First-principles data

CB electrons in MgGeO3 (P21/m) was studied in HSE06 with spin–orbit coupling, where its 300 K Seebeck coefficient when doped to 1e+18 carriers per cubic centimeter equals -373 μV K⁻¹, its 300 K Seebeck coefficient when doped to 1e+19 carriers per cubic centimeter equals -186 μV K⁻¹ and its 300 K Seebeck coefficient when doped to 1e+20 carriers per cubic centimeter equals -55 μV K⁻¹.
Within HSE06 with spin–orbit coupling, CB electrons in GeSb4S7 (P21/m) is found to have a 300 K Seebeck coefficient when doped to 1e+18 carriers per cubic centimeter of -448 μV K⁻¹, a 300 K Seebeck coefficient when doped to 1e+19 carriers per cubic centimeter of -257 μV K⁻¹, a 300 K Seebeck coefficient when doped to 1e+20 carriers per cubic centimeter of -94 μV K⁻¹ and a 300 K Seebeck coefficient when doped to 1e+21 carriers per cubic centimeter of -27 μV K⁻¹.